DD-PBE0 on HSE06 geometries predicts that Ti substituting for Hf next to Y substituting for Hf (Ti_Hf–Y_Hf) in zircon-type HfSiO4 (charge 0, spin 1/2, about C1 symmetry, nucleus: Y with 8 O at 2.20 to 2.43 Å, part of the defect, 2.33 Å from the atom with the most spin) has a net spin on the atom (in its Voronoi cell) of 0.000 electrons.

harmonic transition-state theory on RPBE//rev-vdW-DF2 gives the reaction Rh(CH2CHCHCH2)(Cp)* → Rh(Cp)* + CH2CHCHCH2* on Rh(111) precovered with 7.6 CO per nm² (surface cell area 1.57 nm²) (remark: an adsorbate's ring lies on the surface, and has nearly left its metal; a lower path may have been missed; DFT didn't follow the whole path; may be too fast, as any rise to the separated fragments isn't counted; the reactant is unbound in this method, so this means little) a log10 of the forward rate constant in s⁻¹ (200 °C) of 1.4, a log10 of the forward rate constant in s⁻¹ (300 °C) of 3.4 and a log10 of the forward rate constant in s⁻¹ (400 °C) of 4.8.

HISS gives O-site C complexed with added H near the boundary between amorphous Al2O3 and the (001) face of bixbyite In2O3 (6.2 Å from interface 1, on the bixbyite In2O3 side) (remark: one site in one model; shallow levels aren't counted; the passivant doesn't stay bonded at the defect; includes a wider rearrangement of the stack; its depth differs with its charge) a stable charge with the Fermi level at the VBM of bixbyite In2O3 of 7 e and a stable charge with the Fermi level at the CBM of bixbyite In2O3 of -1 e.

ωB97M-V/SMD//B3LYP-D4 with no outer waters gives the aqueous conversion of [Mn(SO4)(OH)(H2O)4]⁻ (distorted octahedral, sextet, ligand bound by 1 sulfuryl O) to [Mn(SO4)(OH)(H2O)2]⁻ (tetrahedral, sextet, ligand bound by 1 sulfuryl O) (balanced by liquid water; ligand, in any protonation state: sulfate) (remark: not checked against measurements) a standard Gibbs energy change at 25 °C of 1.4 kJ/mol.

ωB97M-V//ωB97X-D3(BJ) gives gaseous Sc(OAc)2 (name: bis(acetato)scandium) (remark: not checked against measurements) an adiabatic ionization energy of 5.61 eV.

LAK with a full core hole on r²SCAN geometries predicts that an O atom (neighbours Zn at 1.90 Å (which has 4 O), Zn at 1.90 Å (4 O), Zn at 1.91 Å (4 O)) in amorphous Ga-Zn oxide (Ga:Zn = 1:2) (defect-free, quenched sample 3, 1 eV broadening, energy scale calibrated to ZnO's measured peak) (remark: such values missed their lab check; a learned potential made the glass) has an onset of the O K-edge absorption (where the cross-section reaches 0.25 Mb) of 531.35 eV, a centroid of the O K-edge absorption (over 528 to 548 eV) of 538.47 eV, a peak energy of the O K-edge absorption (1st of 3 peaks) of 534.4 eV, a peak energy of the O K-edge absorption (2nd of 3 peaks) of 536.5 eV and a peak energy of the O K-edge absorption (3rd of 3 peaks) of 542.2 eV.

r²SCAN-D4//ωB97X-D3(BJ) predicts that gaseous HfH4 (name: hafnium tetrahydride) has an adiabatic electron affinity of 0.58 eV.

r2SCAN predicts that an In atom (bonded to 5 O; 3.02 Å from the defect) at interstitial H (charge +1; as a hydroxyl; nearest metals Zn at 2.5 Å, Zn at 2.5 Å, In at 2.7 Å, In at 3.0 Å and In at 3.0 Å) in amorphous ternary oxide containing indium and zinc in a mole ratio of 1 to 1 (remark: not checked against measurements; a learned potential made the glass; without the cell's charged background, about 0.2 eV higher per unit of positive charge; with the core hole its sign may differ) has an initial-state In 1s binding-energy shift (relative to its element's mean in the defect-free film) of 0.01 eV and an initial-state In 1s binding-energy shift (relative to the same atom without the defect) of 0.10 eV.

r2SCAN predicts that the recoil ejection of H from the surface of (2×1)-reconstructed Si(100) surface with one H per dimer atom, to which 3.4 HCl per nm² are then added (1.18 nm² slab at 0 K, H launched along the outward normal from 2.10 Å below the top atom, 1 bond to substrate Si) (remark: this method missed its lab check on differences between elements' cohesive energies) has a frozen-atom removal energy (to take neutral H far away with every atom frozen) of 3.50 eV.

HSE06 on r²SCAN geometries gives a Zn atom (bonded to 4 O; 2.74 Å from the defect) at interstitial H (charge -1; as a hydroxyl; nearest metals Zn at 2.4 Å, Zn at 2.4 Å, In at 2.6 Å, Zn at 2.7 Å and In at 2.9 Å) in amorphous ternary oxide containing indium and zinc in a mole ratio of 1 to 5 (remark: such values missed their lab check; a learned potential made the glass; it may ionize in a larger cell; metals trap two of the electrons, and in HSE06 such forms are almost never as stable as charge +1) a quadrupole coupling C_Q of ⁶⁷Zn of 18.6 MHz.

PBE0-D3(BJ)//ωB97X-D3(BJ) gives the gas-phase silylation reaction MoOCl3 + SiH2Cl2 → MoO(SiHCl2)Cl2 + HCl (remark: not checked against measurements) an activation enthalpy at 298 K (from separated reactants, doublet path) of 89.8 kJ/mol.

rev-vdW-DF2 gives a single lead adatom supported on monolayer ZrS2 in the 1T phase (remark: the same calculation in r2SCAN+rVV10 missed its lab check on metal adatoms) an adsorption energy from the free atom (negative if bound) of -2.677 eV.